Calculated properties

Calculations on Sn2GeSiO8 (Cmm2) with MACE-MPA-0 (machine-learned potential) yield a softest optical mode frequency at q = 0 (negative if unstable) of 144.9 1/cm.
With PBE+D4, we obtain for NaCuAlS3 (Imm2) (remark: doubtful) a softest optical mode frequency at q = 0 (negative if unstable) of -254.2 1/cm.
Calculations on AlMo (Cmmm) with PBEsol yield a softest optical mode frequency at q = 0 (negative if unstable) of 75.93 1/cm.
With PET-OMat-S (machine-learned potential), we obtain for AlBN2 (R3m) (-1% biaxial strain in the (0001) plane) a softest optical mode frequency at q = 0 (negative if unstable) of 308.1 1/cm.
With PET-OMat-S (machine-learned potential), we obtain for PtWTa2Si4 (Pm) a softest optical mode frequency at q = 0 (negative if unstable) of 60.46 1/cm.
Calculations on ordered Ge2.5Si0.5N4 (R-3m) with PET-MAD-S 1.6+D3(BJ) (machine-learned potential) yield a softest optical mode frequency at q = 0 (negative if unstable) of 158.0 1/cm.
With MACE-MPA-0 (machine-learned potential), we obtain for luzonite-type In0.75Ga0.25As (P-43m) a softest optical mode frequency at q = 0 (negative if unstable) of 54.33 1/cm.
With PBE+D3(BJ), we obtain for aluminum oxide chloride (Pmmn) (+1% uniaxial strain along [100]) a softest optical mode frequency at q = 0 (negative if unstable) of 121.0 1/cm.
With MACE-MPA-0 (machine-learned potential), we obtain for B2Al2N3P (Pm) a softest optical mode frequency at q = 0 (negative if unstable) of 186.6 1/cm.
Calculations on cassiterite (stannic oxide) (+1.2% shear strain between [100] and [001]) with AM05 yield a softest optical mode frequency at q = 0 (negative if unstable) of 53.59 1/cm.
With r2SCAN, we obtain for In5P3Bi2 (I-4m2) a softest optical mode frequency at q = 0 (negative if unstable) of 24.39 1/cm.
With REBO (force field), we obtain for a 2D sheet of molybdenum(IV) sulfide (-2% uniaxial strain along a shortest lattice vector) a softest optical mode frequency at q = 0 (negative if unstable) of 282.1 1/cm.
Calculations on Sc3InAl2N6 (P3m1) (at 8 GPa) with PET-OMAD-S (machine-learned potential) yield a softest optical mode frequency at q = 0 (negative if unstable) of 95.60 1/cm.
Calculations on TaSiGe2 (P-4m2) with PBEsol yield a softest optical mode frequency at q = 0 (negative if unstable) of -39.31 1/cm.
Calculations on AlCuRhNi (F-43m) with MACE-MPA-0 (machine-learned potential) yield a softest optical mode frequency at q = 0 (negative if unstable) of 141.0 1/cm.
With PBE, we obtain for BaTiO3 (Amm2) (remark: doubtful) a softest optical mode frequency at q = 0 (negative if unstable) of -50.60 1/cm.
Calculations on Ga2CaP2 (P6_3/mmc) (+2.4% biaxial strain in the (0001) plane) with revPBE yield a softest optical mode frequency at q = 0 (negative if unstable) of 54.99 1/cm.
With PBE+D3(BJ), we obtain for Li6PBi (P-6m2) (+1.5% biaxial strain in the (0001) plane) a softest optical mode frequency at q = 0 (negative if unstable) of 78.47 1/cm.
With SevenNet-0 (machine-learned potential), we obtain for a 2D sheet of PtZrS4 (+2% uniaxial strain in its plane, at right angles to a shortest lattice vector) a softest optical mode frequency at q = 0 (negative if unstable) of 34.75 1/cm.
Calculations on trigonal magnesium antimonide with PET-OMAD-S (machine-learned potential) yield a softest optical mode frequency at q = 0 (negative if unstable) of 75.42 1/cm.
Calculations on hcp cadmium metal (P6_3/mmc) (-4.5% biaxial strain in the (10-10) plane, other dimensions held) with CHGNet 0.3.0 (machine-learned potential) yield a softest optical mode frequency at q = 0 (negative if unstable) of 16.70 1/cm.
With r2SCAN, we obtain for ordered In0.25Al0.75 (P-6m2) (on the lattice of CdAl3) a softest optical mode frequency at q = 0 (negative if unstable) of 50.76 1/cm.
Calculations on Pb2HfZrO6 (I4/m) with SevenNet-l3i5 (machine-learned potential) yield a softest optical mode frequency at q = 0 (negative if unstable) of -86.03 1/cm.
With PBEsol, we obtain for Cd2SeTe (P3m1) (+1.6% biaxial strain in the (0001) plane) a softest optical mode frequency at q = 0 (negative if unstable) of 29.87 1/cm.
With LDA, we obtain for B2NAs (P-6m2) a softest optical mode frequency at q = 0 (negative if unstable) of -308.4 1/cm.
With rigid-ion Morse (force field), we obtain for TiGeO4 (F-43m) (at 3 GPa) a softest optical mode frequency at q = 0 (negative if unstable) of -46.29 1/cm.
Calculations on Pb2SnO6 (C2/m) with SevenNet-0 (machine-learned potential) yield a softest optical mode frequency at q = 0 (negative if unstable) of 76.98 1/cm.
Calculations on ordered Ge0.5Si0.5O2 (P2_1/c) with PBEsol yield a softest optical mode frequency at q = 0 (negative if unstable) of 168.3 1/cm, a mean clamped-ion dielectric constant of 4.768 and a mean long-wavelength refractive index of 2.184.
With PBEsol, we obtain for vacancy-ordered double perovskite cesium hexachlorotellurate (Fm-3m) (-1% uniaxial strain along [110]) a softest optical mode frequency at q = 0 (negative if unstable) of 42.90 1/cm, a mean clamped-ion dielectric constant of 3.406 and a mean long-wavelength refractive index of 1.846.
Calculations on Al2CuCo (P4/mmm) with PBE yield a softest optical mode frequency at q = 0 (negative if unstable) of 147.5 1/cm.
Calculations on MgAlCH (P4/mmm) (+0.75% uniaxial strain along [110]) with PBEsol yield a softest optical mode frequency at q = 0 (negative if unstable) of 186.5 1/cm.
With MACE-MPA-0 (machine-learned potential), we obtain for Al2NP (P-4m2) a softest optical mode frequency at q = 0 (negative if unstable) of 204.1 1/cm.